Calculations on an O atom (bonded to 2 In and 2 Zn; 2.83 Å from the defect) at interstitial H (charge +1; as a hydroxyl; nearest metals Zn at 2.3 Å, Zn at 2.5 Å, In at 2.7 Å, In at 2.7 Å and In at 2.7 Å) in amorphous In-Zn oxide (In:Zn = 1:2) with LAK on r²SCAN geometries (remark: such values missed their lab check; a learned potential made the glass) yield a C_Q(¹⁷O) of -3.77 MHz.
With r²SCAN+rVV10, we obtain for the band of the symmetric C-H stretch of CH3 bonded to N (6 modes per cell) at the reacting site after the step S-H* + Hf(NMe2)4 → S-Hf(NMe2)3* + HNMe2 on SH/H-terminated Ge(100)-(2×1) (one of each per dimer, all SH on the same side of the dimer row) (in-plane cell area of 1.3 nm²) (remark: the product may have lower forms) an intensity-weighted band centre (harmonic) of 2940 cm⁻¹, an anharmonic wavenumber estimated from a Morse potential of 2808 cm⁻¹ and a harmonic wavenumber with deuterium substituted for hydrogen of 2110 cm⁻¹.
With r²SCAN + Kubo-Greenwood on PBEsol geometries, we obtain for titanium atoms randomly occupying molybdenum lattice sites in Mo in Im-3m, #229 (mean over directions with stationary atoms, 12.0 defects for every 100 sites of the host lattice) (remark: the extrapolation to zero broadening is over 20% unsure) a ρ_res of 9.8 μΩ-cm and a specific residual resistivity of the defects ρ0/c of 0.82 μΩ cm per % of sites.
With HSE06 on r²SCAN geometries, we obtain for InAlP2 (P-4m2) with Mg on 6.25% of the Al sites (6.8×10²⁰ cm⁻³) (ordered alloy, periodic array of neutral dopants, at the undoped r2SCAN lattice, no spin-orbit coupling) (remark: not checked against measurements) an EV − EF (undoped host with the same number of holes in jellium) of 0.233 eV.
With HSE06, we obtain for substitutional P on the Si sublattice with added H, close to the interface of SiO₂ on Si(001) (model 3) (at a depth of 7.7 Å in the Si from interface 1) (remark: one site in one model; the passivant doesn't stay bonded at the defect; its depth differs with its charge) an integrated spin density in charge state +2 of 0.00 μ_B.
Calculations on an In atom (bonded to 6 O at 2.07 to 2.36 Å) in a-InZnO (In:Zn = 5:1) (defect-free, melt-quenched sample 4) with r²SCAN with semicore states (remark: such values missed their lab check, which had only other elements; a learned potential made the glass) yield an indium-115 quadrupolar coupling C_Q of -246 MHz.
Calculations on Nb diffusing by the vacancy mechanism in ScAl in Pm-3m, #221 (Al sublattice, paired with V_Al, rich limits at the elemental references or the onset of spontaneous vacancy formation, other compounds not considered) with PBEsol on r²SCAN geometries (remark: the same calculation in r2SCAN missed its lab check; the whole cell distorts, so it may depend on the cell's size; an upper bound; diffusion in real samples may be far faster) yield a diffusion activation energy at the equilibrium vacancy concentration under Sc-rich conditions of 3.48 eV and a diffusion activation energy at the equilibrium vacancy concentration under Al-rich conditions of 4.41 eV.
With rev-vdW-DF2 on r²SCAN+rVV10 geometries, we obtain for isolated Sc atom on a suspended pristine 1T-PtS₂ monolayer (remark: the same calculation in r2SCAN+rVV10 missed its lab check; at its deepest site the atom has taken the place of one Pt, which it pushed off) an E_sheet + E_free atom − E_sheet+atom at the most stable site of 5.88 eV.
Calculations on the band of the skeletal bend at NH bonded to C and two Cu (mixed with the bend of NH bonded to C and two Cu; one mode per cell) at the reacting site after the step aniline → NHPh* + H* (aniline dissociates at a bond to H) on Cu(111) with no preadsorbed species (in-plane cell area of 0.9 nm²) with PBEsol (remark: not checked against measurements; the product may have lower forms) yield an out-of-plane IR intensity per cell of 1.1 km/mol.
Calculations on Nb diffusing by the vacancy mechanism in RuSi in Pm-3m, #221 (substitutional on the Ru site, paired with V_Ru) with PBEsol on r²SCAN geometries (remark: not checked against measurements; may not be converged with the cell's size) yield a solute–vacancy binding energy (positive = attractive) of -0.07 eV.
With r²SCAN, we obtain for an O atom (bonded to 2 In and 2 Ga; 2.85 Å from the defect) at an O vacancy holding two H (charge 0; as two H on metals; the missing O was bonded to 1 In and 2 Ga; nearest metals Ga at 1.9 Å, Ga at 2.0 Å, In at 2.5 Å, In at 3.1 Å and In at 3.3 Å) in amorphous In-Ga oxide (In:Ga = 2:1) (remark: such values missed their lab check; a learned potential made the glass) a C_Q(¹⁷O) of -2.57 MHz and a η (EFG) of 0.80.
Calculations on an In atom (bonded to 6 O; 3.77 Å from the defect) at an O vacancy (charge +2; the missing O was bonded to 2 In and 2 Zn; nearest metals In at 2.1 Å, In at 2.2 Å, Zn at 2.4 Å, Zn at 2.7 Å and Zn at 3.3 Å) in amorphous In-Zn oxide (In:Zn = 1:1) with LAK on r²SCAN geometries (remark: such values missed their lab check, which had only other elements; a learned potential made the glass) yield an indium-115 quadrupolar coupling C_Q of 315 MHz.